Computed values

With transition-state theory on RPBE with PBEsol's prefactor, we obtain for a lone copper adatom at a B step on Cu(111) whose edge has tungsten in every second site (remark: the same calculation in r2SCAN+rVV10 missed its lab check on barriers; the added element's arrangement is assumed; only a scale, as the barrier is under 3 kT) a jump rate per path over the step edge to the lower terrace at 250 °C of 1.8e+11 s⁻¹ and a jump rate per path over the step edge to the lower terrace at 400 °C of 3.2e+11 s⁻¹.

Calculations on a single gold adatom at a close-packed step of Mo(110) with transition-state theory on r2SCAN+rVV10 (remark: this method missed its lab check on barriers; the slab's magnetism may be an artefact) yield a jump rate per path over the step edge to the lower terrace at 25 °C of 6.8e+06 s⁻¹, a jump rate per path over the step edge to the lower terrace at 100 °C of 7.2e+07 s⁻¹, a jump rate per path over the step edge to the lower terrace at 250 °C of 1.1e+09 s⁻¹ and a jump rate per path over the step edge to the lower terrace at 400 °C of 4.8e+09 s⁻¹.